Computed values

Calculations on Mo(C₆H₆)(CO)₃* on Mo(110) with rev-vdW-DF2 yield a minimum Mo(ads)-Mo(surf) bond distance of 2.84 Å, a shortest C–Mo bond length between adsorbate and surface of 2.16 Å, a shortest O–Mo bond length between adsorbate and surface of 2.11 Å, a length of the longest Mo-C bond within the adsorbed species of 2.38 Å, a longest C–C bond in the adsorbed species of 1.42 Å and a length of the longest C-O bond within the adsorbed species of 1.37 Å.